First-principles data

Compound & Symmetry & System & lab value & Theory & Remark & Result \\
\hline
Ho$_2$NiSi$_3$ & Fmmm & (012)-oriented surface, no spin & - & r2SCAN & - & work function 3.9 eV \\
Ag$_2$HgSiSe$_4$ & I-42m & - & - & HSE06 & - & calculated band gap 0.9 eV \\
Ca$_4$IrO$_6$ & R-3c & (12-32)-oriented surface & - & r2SCAN+rVV10 & - & work function 3.2 eV \\
NiAs-type NiBi & - & - & - & r2SCAN+rVV10 & with most of the surface rearranged & elongation of the equilibrium shape 1.16; flatness of the equilibrium shape 1; share of the equilibrium shape on its main form of face 51 %; mean surface energy of the equilibrium shape 0.90 J/m²; formation energy of a 5 nm particle 0.137 eV per atom; sphericity of the equilibrium shape 0.95 \\
CaLaCrMoO$_6$ & Pc & - & - & r2SCAN+U & without LO-TO splitting & top optical phonon 755 cm⁻¹ \\
Ba$_2$InBi$_3$ & Pnma & - & - & r2SCAN & - & volume 38 Å³ per atom \\
Cu$_2$SiSe$_3$ & Cc & - & density = 5.15 g/cm³ (β, monoclinic) & r2SCAN & - & density 5.25 g/cm³; cohesive energy 3.69 eV/atom \\
La$_2$Te & R-3m & (10-14)-oriented surface, slab: large & - & the study of adsorption in BEEF-vdW (on RPBE's structures) & - & spread of the adsorption energy of H over BEEF-vdW's ensemble 0.22 eV; spread of the adsorption energy of S over BEEF-vdW's ensemble 0.35 eV; spread of the adsorption energy of H less that of S over BEEF-vdW's ensemble 0.21 eV \\
Ti$_2$Ga$_3$ & P4/m & (100)-oriented surface & - & r2SCAN & - & surface energy 1.7 J/m² \\
Cu$_8$Sn & I4/mmm & - & - & r2SCAN & - & energy of the cheapest swap of two unlike atoms -0.04 eV \\
TiNbC$_2$ & R-3m & dilute limit of Cr doping & - & PBEsol & - & heat of solution of Cr 0.63 eV; heat of solution of Cr at saturation 0.98 eV; change of volume by one atom of Cr -4.5 Å³ \\
AlZr3N4 & Pm-3m & (110) surface & - & r2SCAN+rVV10 & - & work function 2.6 eV \\
Li$_2$CrO$_3$ & C2/c & - & - & r2SCAN+U & - & shear modulus 47 GPa; Young's modulus 122 GPa \\
GeSe & Cmcm & - & GeSe (orthorhombic, Pnma): band gap = 1.16 eV & HSE06 & - & calculated band gap 0.0 eV \\
Sc$_2$InN & P6$_3$/mmc & (10-10)-oriented surface & - & PBEsol & - & surface energy 1.3 J/m² \\
Zr2Ti3Si4 & P21/c & - & - & r2SCAN & - & net moment 0.0 μB per atom \\
Mo5Mn6Si8 & Pnma & (100) surface & - & RPBE & - & adsorption energy of H by RPBE -0.67 eV \\
Y$_{11}$RhF$_{36}$ & P1 & - & - & PBE0 & - & calculated band gap 5.0 eV \\
SrRhPtSn$_2$ & P4/nmm & (103)-oriented surface & - & r2SCAN & - & work function 4.0 eV \\
Nb$_6$RuZn & P4/mmm & - & - & r2SCAN & - & volume 17 Å³ per atom \\
Cr2GaC MAX phase & P63/mmc & - & - & PBEsol & - & volume 11 Å³ per atom \\
Sc$_3$MoO$_6$ & R-3 & - & - & r2SCAN+U+rVV10 & - & calculated band gap 3.0 eV \\
MoB3 & R-3m & - & - & PBEsol & - & volume 9 Å³ per atom \\
LiMgAg3 & P4/mmm & (111) surface & - & r2SCAN & - & work function 3.8 eV \\